Calculated properties

| Compound | Space group | Theory | Remark | Energy of mixing from In3Ga3P5As and In3Al3P5As in the Cm structure [meV/atom] |
|---|---|---|---|---|
| In3Al2GaP5As | No. 1 | SCAN | doubtful: it includes the strain energy of another functional's geometry | 1.240 |